DFT results

Ge diffusion along the Cu(111)/Si-terminated 3C-SiC(111) coincidence interface, 13:9 lattice match, 13.9° rotation, strains of -1.4% and -1.4% in SiC | PBEsol (remark: the same calculation in r2SCAN missed its lab check; an idealized interface) | ΔE_sub of Ge relative to the most stable Ge state there 0.00 eV | energy of the Ge_Cu–V_Cu pair relative to the most stable Ge state there 1.01 eV